## Ga4In2AuAgLa2 (C2, monoclinic)
r2SCAN results
average bond length from Au to its 5 closest atoms: 2.647 Å
average bond length from Ag to its 5 closest atoms: 2.646 Å